{"formula": "ordered Hf0.5Zr0.5O2", "sg": "No. 7", "case": "interstitial H complexed with a F substitutional on O, polar orthorhombic phase, Hf and Zr in alternate (001) planes, charge -1, spin 1/2, on the O site with 1 Hf and 2 Zr at a mean 2.11 Å, about C1 symmetry, nucleus: Hf with 7 O at 2.04 to 2.25 Å, 3.45 Å from the atom with the most spin", "xc": "DD-PBE0 on HSE06 geometries", "remark": "hardly checked against measurements for such a metal; this charge is never the stable one; the isotropic part lacks core polarization", "¹⁷⁷Hf Fermi contact hyperfine interaction [MHz]": 17.5, "axial hyperfine constant b of hafnium-177 with A∥ = a + 2b [MHz]": -0.29}
{"formula": "baddeleyite-type hafnium(IV) oxide", "case": "O-site vacancy complexed with a Si substitutional on Hf, charge +1, spin 1/2, on the O site with 3 Hf at a mean 2.08 Å, about C1 symmetry, nucleus: Hf with 6 O at 2.02 to 2.29 Å, 3.8 Å from the atom with the most spin", "xc": "DD-PBE0 on HSE06 geometries", "remark": "hardly checked against measurements for such a metal; this charge is never the stable one; the orbital term is left out, and may be large; the isotropic part lacks core polarization", "¹⁷⁷Hf Fermi contact hyperfine interaction [MHz]": 239, "axial hyperfine constant b of hafnium-177 with A∥ = a + 2b [MHz]": 11.0}
{"formula": "HfSiO4", "sg": "I41/amd", "case": "vacancy of O next to a vacancy of O, charge -1, spin 1/2, about C1 symmetry, nucleus: Hf with 7 O at 2.11 to 2.28 Å, 3.49 Å from the atom with the most spin", "xc": "r²SCAN on HSE06 geometries", "remark": "hardly checked against measurements for such a metal; this charge is never the stable one; the orbital term is left out, and may be large; the isotropic part lacks core polarization", "¹⁷⁷Hf Fermi contact hyperfine interaction [MHz]": 44.1, "axial hyperfine constant b of hafnium-177 with A∥ = a + 2b [MHz]": 4.72}